Computed values

We ran r2SCAN+rVV10 on RbNaS (P4/nmm) and found that its size of the Na NMR quadrupolar coupling C_Q is 0.664 MHz, its position of the highest-frequency peak in the sodium NQR spectrum is 0.332 MHz, its main component V_zz of the EFG tensor at S is 0.55 ×10²¹ V/m², its EFG asymmetry parameter η at the S site is 0.00, its size of the S NMR quadrupolar coupling C_Q is 0.925 MHz and its position of the highest-frequency peak in the sulfur NQR spectrum is 0.462 MHz.
We ran r2SCAN+rVV10 on CsCaIBr2 (I4/mcm) and found that its size of the Ca NMR quadrupolar coupling C_Q is 1.43 MHz, its position of the highest-frequency peak in the calcium NQR spectrum is 0.306 MHz, its main component V_zz of the EFG tensor at I is 12.8 ×10²¹ V/m², its EFG asymmetry parameter η at the I site is 0.00, its size of the I NMR quadrupolar coupling C_Q is 212 MHz and its position of the highest-frequency peak in the iodine NQR spectrum is 63.7 MHz.
When ZnNiSnO(PO4)2 (Pnma) is calculated with r2SCAN+U, the size of the Ni NMR quadrupolar coupling C_Q is 17.6 MHz, the position of the highest-frequency peak in the nickel NQR spectrum is 9.33 MHz, the main component V_zz of the EFG tensor at Sn is 11.3 ×10²¹ V/m² and the EFG asymmetry parameter η at the Sn site is 0.33.
We ran r2SCAN on Hf2ZrPt (P4/mmm) and found that its size of the Zr NMR quadrupolar coupling C_Q is 23.5 MHz and its position of the highest-frequency peak in the zirconium NQR spectrum is 7.04 MHz.
We ran r2SCAN+U on Tl3CaCu2F9 (C2) and found that its size of the Cu NMR quadrupolar coupling C_Q is 128 MHz and its position of the highest-frequency peak in the copper NQR spectrum is 65.8 MHz.
We ran r2SCAN on NbNi2B4 (Immm) and found that its size of the Ni NMR quadrupolar coupling C_Q is 13.4 MHz and its position of the highest-frequency peak in the nickel NQR spectrum is 7.47 MHz.
When Ni2SbTe (P-6m2) is calculated with r2SCAN, the size of the Sb NMR quadrupolar coupling C_Q is 138 MHz, the position of the highest-frequency peak in the antimony NQR spectrum is 41.4 MHz, the main component V_zz of the EFG tensor at Te is 3.52 ×10²¹ V/m² and the EFG asymmetry parameter η at the Te site is 0.00.
When C24H42As2Br2Pd (P-1) is calculated with r2SCAN+rVV10, the size of the Br NMR quadrupolar coupling C_Q is 299 MHz and the position of the highest-frequency peak in the bromine NQR spectrum is 150 MHz.
When Sr2Cu(BO3)2 (C2/m) is calculated with r2SCAN+U, the size of the Cu NMR quadrupolar coupling C_Q is 45.4 MHz, the position of the highest-frequency peak in the copper NQR spectrum is 22.9 MHz, the main component V_zz of the EFG tensor at B is 2.73 ×10²¹ V/m², the EFG asymmetry parameter η at the B site is 0.25, the size of the B NMR quadrupolar coupling C_Q is 2.68 MHz and the position of the highest-frequency peak in the boron NQR spectrum is 1.36 MHz.
When RaLaCuO2(BO3) (P4bm) is calculated with r2SCAN+U, the size of the B NMR quadrupolar coupling C_Q is 2.66 MHz and the position of the highest-frequency peak in the boron NQR spectrum is 1.33 MHz.
We ran r2SCAN on Sc4Sb3 (I-43d) and found that its size of the Sb NMR quadrupolar coupling C_Q is 62.5 MHz and its position of the highest-frequency peak in the antimony NQR spectrum is 18.7 MHz.
We ran r2SCAN on ZrTaFeRu (P4mm) and found that its size of the Ru NMR quadrupolar coupling C_Q is 6.89 MHz and its position of the highest-frequency peak in the ruthenium NQR spectrum is 2.07 MHz.
When KLiZn2O3 (P42/mnm) is calculated with r2SCAN, the size of the Li NMR quadrupolar coupling C_Q is 0.142 MHz, the position of the highest-frequency peak in the lithium NQR spectrum is 0.075 MHz, the main component V_zz of the EFG tensor at Zn is 4.29 ×10²¹ V/m², the EFG asymmetry parameter η at the Zn site is 0.72, the size of the Zn NMR quadrupolar coupling C_Q is 12.7 MHz and the position of the highest-frequency peak in the zinc NQR spectrum is 3.51 MHz.
We ran r2SCAN on Sr2MnInS5 (Cmc21) and found that its size of the In NMR quadrupolar coupling C_Q is 218 MHz and its position of the highest-frequency peak in the indium NQR spectrum is 34.3 MHz.
When HoCo4B4 (P42/nmc) is calculated with r2SCAN, the size of the B NMR quadrupolar coupling C_Q is 0.534 MHz and the position of the highest-frequency peak in the boron NQR spectrum is 0.276 MHz.
We ran r2SCAN+U on RbSrUBr6 (P-31c) and found that its size of the Sr NMR quadrupolar coupling C_Q is 7.53 MHz, its position of the highest-frequency peak in the strontium NQR spectrum is 1.25 MHz, its main component V_zz of the EFG tensor at Br is -6.76 ×10²¹ V/m², its EFG asymmetry parameter η at the Br site is 0.71, its size of the Br NMR quadrupolar coupling C_Q is 50.4 MHz and its position of the highest-frequency peak in the bromine NQR spectrum is 27.3 MHz.